Computed values

formula; symmetry; case; functional; remark; result
m-hafnium oxide; -; Ti interstitial (Ti_i); DD-RSH-CAM; -; "charge-state transition level (-/2-) referenced to the VBM 6.23 eV; charge-state transition level (-/2-) under the CBM 0.64 eV"
Ir1 O6 Sr1 Te1; P312; (0001) surface plane, a half-occupied layer of Sr termination above 3 O, from the bulk band edges; DFT (r2SCAN); -; conduction band minimum below the vacuum level 2.54 eV
B3 Nb2; Cmcm; S at infinite dilution; DFT (r2SCAN); "it replaces Nb; with a chemical potential of -1.39 eV for the replaced atom"; ΔH_sol (elemental solute reference) 2.64 eV
Mo1 N3 Y1; C2/c; (001) surface plane, N termination above 2 N, from the bulk band edges; DFT (r2SCAN); -; conduction band minimum below the vacuum level 4.52 eV
Ba3 O7 Ti2; Fmm2; Ba-site La (La_Ba), Wyckoff position 4a (0, 0, 0); r²SCAN with HSE06 band edges; further charges may be stable; "number of unpaired electrons in the +1 charge state 0.00; number of unpaired electrons in the 0 charge state 1"
Bi3 O7 Pd1; C222_1; (110) surface plane, 2 O termination above 2 O and 2 Bi; DFT (r2SCAN); -; electron work function 6.10 eV
CuAu-ordered copper indium diselenide; -; (001) surface plane, a half-occupied layer of Cu termination above Se; r²SCAN+rVV10; -; perpendicular relaxation of the outermost copper atoms away from the slab's central plane -1.18 angstrom
As2 Ca1 Mg2; P-3m1; Ca on the Mg site (Ca_Mg), under the most favorable growth conditions for the defect; r²SCAN with HSE06 band edges; -; ΔHf (EF = E_VBM + Eg/2) 0.48 eV
C9H4MnN2O4; P2_1/c; -; r²SCAN+rVV10; -; "d_interlayer (bulk) 7.57 angstrom; d_min (interlayer, atom to atom) 1.73 angstrom"
CuAl3As2Se2; P-4m2; Mg on Cu's site, in the growth that favours it most; r²SCAN with HSE06 band edges; -; ΔHf (EF = E_VBM + Eg/2) 0.67 eV
ordered MgTe0.5S0.5; I-42d; (101) surface plane, a half-occupied layer of Te termination above Mg, from the bulk band edges; r²SCAN+rVV10; -; ionisation energy 6.43 eV
C3 Co1 N3 Sr3; P6_3/m; Co vacancy (V_Co); r²SCAN with HSE06 band edges; further charges may be stable; "charge-state transition level (3+/2+) referenced to the VBM 0.01 eV; charge-state transition level (3+/2+) under the CBM 1.68 eV; charge-state transition level (2+/+) referenced to the VBM 0.08 eV; charge-state transition level (2+/+) under the CBM 1.60 eV"